compound & symmetry & case & method & remark & result \\
\hline
Ga$_{2}$Ni$_{2}$Ba & #139 & - & r²SCAN & - & density of electronic states g(E) within roughly 0.4 eV on either side of the Fermi level 0.644 states/eV per atom \\
Sn$_{4}$CuPd & #69 & - & r2SCAN+SOC & - & density of electronic states g(E) within roughly 0.4 eV on either side of the Fermi level 0.395 states/eV per atom \\
Fe8Pt7Sb & C2/m & far pair & GGA-PBEsol & - & density of electronic states g(E) within roughly 0.4 eV on either side of the Fermi level 0.769 states/eV per atom; degree of spin polarisation around E$_{F}$ -44.04 %; net spin magnetic moment per cell 49.36 μB; maximum local spin moment 2.895 μB; pair binding energy (negative = bound) 0.129 eV \\
Sn$_{6}$MgCa & #123 & neutral antisite Ca on the Mg sublattice ($\mathrm{Ca_{Mg}}$), 32-atom cell & DFT-LDA & - & density of electronic states g(E) within roughly 0.4 eV on either side of the Fermi level 0.447 states/eV per atom \\
IrCo5Ni & I4mm & Au substituting for Ir, 1 in 5 & GGA-PBEsol & - & density of electronic states g(E) within roughly 0.4 eV on either side of the Fermi level 1.220 states/eV per atom; degree of spin polarisation around E$_{F}$ -45.91 %; net spin magnetic moment per cell 43.97 μB; maximum local spin moment 1.749 μB \\
HfTi2Te6 & P-31m & - & DFT-LDA & - & density of electronic states g(E) within roughly 0.4 eV on either side of the Fermi level 0.529 states/eV per atom \\
ordered Sn$_{0.5}$Ge$_{0.5}$ & #2 & In dopant on a Sn site ($\mathrm{In_{Sn}}$) (site 2 of 3), 1 in 12 & GGA-PBEsol & - & density of electronic states g(E) within roughly 0.4 eV on either side of the Fermi level 0.187 states/eV per atom \\
MoNbTaP$_{3}$ & #8 & neutral P vacancy ($\mathrm{V_{P}}$) (next to 3 Mo, 2 Nb and 1 Ta), 36-atom cell & r2SCAN+SOC & - & density of electronic states g(E) within roughly 0.4 eV on either side of the Fermi level 0.408 states/eV per atom \\
D022 Pd$_{3}$Nb & - & Ge dopant on a Pd site ($\mathrm{Ge_{Pd}}$) (site 1 of 2), 16.7% Ge & DFT-LDA & - & density of electronic states g(E) within roughly 0.4 eV on either side of the Fermi level 0.627 states/eV per atom \\
Sr3FeCu2O9 & P-3 & - & HSE & - & density of electronic states g(E) within roughly 0.4 eV on either side of the Fermi level 0.292 states/eV per atom; degree of spin polarisation around E$_{F}$ 15.29 %; maximum local spin moment 3.072 μB \\
epsilon-TaN & #189 & Li dopant on a Ta site ($\mathrm{Li_{Ta}}$) (6-fold site), 1 in 18 & rev-vdW-DF2 & - & density of electronic states g(E) within roughly 0.4 eV on either side of the Fermi level 0.171 states/eV per atom \\
Mn$_{2}$LaBSi$_{2}$ & #123 & - & HSE & - & density of electronic states g(E) within roughly 0.4 eV on either side of the Fermi level 0.205 states/eV per atom; degree of spin polarisation around E$_{F}$ -2.50 %; maximum local spin moment 3.002 μB \\
Ta$_{3}$SiGe$_{4}$ & #215 & - & SCAN & - & density of electronic states g(E) within roughly 0.4 eV on either side of the Fermi level 0.734 states/eV per atom \\
GaRu$_{4}$Nb$_{3}$ & #166 & Pd dopant on a Ru site ($\mathrm{Pd_{Ru}}$) (next to 3 Ga, 5 Nb and 6 Ru), 6.25% Pd & r²SCAN & - & density of electronic states g(E) within roughly 0.4 eV on either side of the Fermi level 0.649 states/eV per atom \\
GaFe$_{6}$Ge & #187 & - & HISS & doubtful: the cells may be in different spin or electronic states, so their differences needn't come from the stated change & density of electronic states g(E) within roughly 0.4 eV on either side of the Fermi level 0.293 states/eV per atom; degree of spin polarisation around E$_{F}$ -21.50 %; maximum local spin moment 2.987 μB \\
Ga$_{3}$MgBa & #119 & neutral B interstitial defect ($\mathrm{B_{i}}$), 25-atom cell & HSEsol & - & density of electronic states g(E) within roughly 0.4 eV on either side of the Fermi level 0.296 states/eV per atom \\